DFT results

At the PBE+D3(BJ) level, a two-dimensional crystal of SiSSe (#156) (1 layer) shows a mean distance to the nearest neighbour of 2.376 Å, a height between the outermost atoms of 2.765 Å and a lattice constant a of 3.377 Å.
According to PBE, a (010)-oriented orthorhombic NiGe surface (5.2 Å film) has a mean distance to the nearest neighbour of 2.332 Å, a distance between the film's outermost nuclei of 3.345 Å and a shortest distance between two atoms of 2.328 Å.
According to LDA, a (112̄0)-oriented ilmenite MgSnO₃ surface (7.9 Å film) has a mean distance to the nearest neighbour of 1.990 Å, a distance between the film's outermost nuclei of 7.254 Å and a shortest distance between two atoms of 1.900 Å.
According to PBEsol, a (100)-oriented InBi surface (#129) (12.2 Å film) has a mean distance to the nearest neighbour of 3.094 Å, a distance between the film's outermost nuclei of 9.633 Å and a shortest distance between two atoms of 3.050 Å.
According to PBEsol, a (100)-oriented MoFeP surface (#62) (11.7 Å film) (remark: doubtful) has a mean distance to the nearest neighbour of 2.269 Å, a distance between the film's outermost nuclei of 11.38 Å and a shortest distance between two atoms of 2.143 Å.
At the PBE level, a (110)-oriented NiSi₂ surface (#225) (3.8 Å film) shows a mean distance to the nearest neighbour of 2.312 Å, a distance between the film's outermost nuclei of 2.076 Å and a shortest distance between two atoms of 2.312 Å.
At the PBEsol level, the (10-10) surface of NbReSi (P-62m) (17.7 Å film) shows a mean distance to the nearest neighbour of 2.509 Å, a distance between the film's outermost nuclei of 16.13 Å and a shortest distance between two atoms of 2.349 Å.
According to PBEsol, the (110) surface of BeAlB (F-43m) (5.2 Å film) has a mean distance to the nearest neighbour of 2.092 Å, a distance between the film's outermost nuclei of 3.639 Å and a shortest distance between two atoms of 2.041 Å.
At the PBE level, a (110)-oriented RuGe surface (#221) (4.3 Å film) shows a mean distance to the nearest neighbour of 2.597 Å, a distance between the film's outermost nuclei of 2.226 Å and a shortest distance between two atoms of 2.597 Å.
According to PBE, the (0001) surface of Pt2Si3 (P63/mmc) (6.0 Å film) has a mean distance to the nearest neighbour of 2.423 Å, a distance between the film's outermost nuclei of 4.039 Å and a shortest distance between two atoms of 2.364 Å.
According to PBEsol, the (001) surface of rock-salt LuS (Fm-3m) (13.3 Å film) has a mean distance to the nearest neighbour of 2.602 Å, a distance between the film's outermost nuclei of 10.99 Å and a shortest distance between two atoms of 2.523 Å.
At the r²SCAN level, a (100)-oriented SrPd₂Ge₂ surface (#139) (8.7 Å film) shows a mean distance to the nearest neighbour of 2.622 Å, a distance between the film's outermost nuclei of 6.845 Å and a shortest distance between two atoms of 2.459 Å.